Task: estimate the binary-encounter-Bethe (BEB) theory on G0W0 levels//ωB97X-D3(BJ) result for gaseous Mo(EtCp)(CO) (name: carbonyl(ethylcyclopentadienyl)molybdenum) (remark: not checked against measurements).
Answer: total ionization cross section at an incident electron energy of 50 eV 28.0 Å², total ionization cross section at an incident electron energy of 70 eV 29.1 Å², total ionization cross section at an incident electron energy of 100 eV 28.1 Å², total ionization cross section at an incident electron energy of 200 eV 22.1 Å², total ionization cross section at an incident electron energy of 500 eV 12.9 Å² and total ionization cross section at an incident electron energy of 1000 eV 7.81 Å²

Q: What does r2SCAN meta-GGA give for the C_Si-Cl_i complex in Si (silicon) (overall spin moment 1 μB when the defect charge is 0, 0 μB when it is -1, metastable arrangement when it is -1) (remark: one charge would lose its carrier to a band; this method missed its lab check)?
A: The acceptor ionization energy (0/-1) is 0.90 eV and the (0/-1) acceptor level below the conduction band is -0.13 eV.